LDA gives anatase-phase TiO$_{2}$ ((101) film at 0% biaxial strain, space group I41/amd, the ideal anatase cell's axes) (remark: the same calculation in r2SCAN+rVV10 missed its lab check; r2SCAN+rVV10 missed a lab check of how strain shifts anatase's soft mode) an ω$_{soft}$ (E ∥ a) of 240 1/cm, a frequency of the b-polarised soft phonon of 240 1/cm, a frequency of the c-polarised soft phonon of 347 1/cm, a Δε$_{soft}$/ε$_{ion}$ along a of 0.76, a fractional soft-mode contribution to ε$_{ion}$ along b of 0.76 and a relative contribution of the soft mode to the lattice dielectric constant along c of 1.